Computed values

At the r²SCAN+rVV10 shifted to the HSE06 gap level, C15H19NO in P-1 shows a Abbe number of 14.
According to r²SCAN+rVV10 shifted to the HSE06 gap, UH8C14O6 in C2/m has a Abbe number of 10.
At the r²SCAN shifted to the HSE06 gap level, SrCaCu2O4 in Amm2 shows a Abbe number of 11.
At the r²SCAN+rVV10 shifted to the HSE06 gap level, C9H8O in P21/c shows a Abbe number of 10.